At the r²SCAN+rVV10 level, the etch step (*N)2(*NH)SiCl + HCl(g) → (*N)2SiCl2···*NH2 (HCl adding across the Si-N back bond (to *NH)) on β-Si3N4(0001) surface with 6.0 Cl atoms and 6.0 NH groups per nm² (1.50 nm² surface cell) (remark: one edge is a state of the slab's back) shows a HOMO level of the slab before the etch step (E_vac = 0) of -6.42 eV and an energy of the lowest unoccupied state of the initial slab, referenced to vacuum of -1.85 eV. According to rev-vdW-DF2, CH3O adsorbed on the Ir (211) facet (remark: this method missed its lab check) has an E_form (ref. CH4(g), H2O(g), H2(g)) of 0.26 eV. At the r²SCAN+rVV10 level, SF6 adsorbed on the clean m-HfO2(-111) surface (undissociated, 0.76 molecules/nm²) shows a distortion energy of the surface on adsorption of 0.02 eV, a deformation energy of the adsorbate of 0.03 eV, an interaction energy between the distorted adsorbate and distorted surface of -0.50 eV and a non-local dispersion part of the adsorption energy of -0.29 eV. At the transition-state theory with Eckart tunneling on PW6B95-D3(BJ)//ωB97X-D3(BJ) level, the gas-phase protolysis Ru(EtCp)(dmpd) + CH3OH → Ru(CH3O)(dmpd) + EtCpH (EtCpH: 1-ethylcyclopentadiene, dmpd: 2,4-dimethylpentadienyl) (remark: the same calculation in ωB97M-V missed its lab check on rates) shows a log₁₀ of the rate coefficient in cm³ molecule⁻¹ s⁻¹ at 100 °C in the high-pressure limit of -38.5, a log₁₀ of the rate coefficient in cm³ molecule⁻¹ s⁻¹ at 200 °C in the high-pressure limit of -33.5, a log₁₀ of the rate coefficient in cm³ molecule⁻¹ s⁻¹ at 300 °C in the high-pressure limit of -30.2 and a log₁₀ of the rate coefficient in cm³ molecule⁻¹ s⁻¹ at 400 °C in the high-pressure limit of -27.9. At the DD-PBE0 on HSE06 geometries level, a La-on-Zr substitution (LaZr) in HfZrO4 (space group Pc) (polar orthorhombic phase, Hf and Zr in alternate (001) planes, charge +1, spin 1, about C1 symmetry, nucleus: La with 8 O at 2.29 to 3.00 Å, part of the defect, 4.72 Å from the atom with the most spin) (remark: a lower, rearranged state exists; the defect's images may have set the spin's place; the isotropic part lacks core polarization) shows an A_iso(¹³⁹La) of 65.1 MHz and an anisotropic ¹³⁹La hyperfine coupling constant b (A∥ = a + 2b) of 22.0 MHz. At the rev-vdW-DF2 level, SiIN(CH3)2* dissociation into SiN(CH3)2* and I* on the Si-terminated C49-TiSi2(021) surface (a < c < b) shows a TS Si···I distance (bond cleavage) of 3.07 angstrom, a rigid-slab imaginary frequency at the first-order saddle point, given as a positive number of 72 cm⁻¹, a net atomic Bader charges summed over the adsorbate in the transition state of -0.23 e and a ZPE correction to the forward barrier of -0.04 eV. At the r²SCAN+rVV10//rev-vdW-DF2 level, the bond-breaking step that turns adsorbed Al(C2H5)2F into adsorbed Al(C2H5)2 plus fluorine adatom on Al/Rh-terminated RhAl(110) (remark: the same calculation in rev-vdW-DF2 missed its lab check) shows an activation energy from the adsorbed reactant of 1.08 eV and a TS energy vs. gas-phase reactant of -1.15 eV. According to HSE06 ΔSCF on r²SCAN+rVV10 geometries, a Cl atom (in ClMoO2; bonded to Mo; accepting an H bond from O) of the adsorbed product of the step O-H* + MoO2Cl2 → O-MoO2Cl* + HCl on hydroxylated MgO(111) substrate with 13.1 × 10¹⁴ bridging OH groups/cm² (θ = 1.09 nm⁻²) (remark: not checked against measurements; the product may have lower forms) has a ΔEB(Cl 2p3/2) relative to Mo-bonded Cl in MoO2Cl2 gas of -5.20 eV.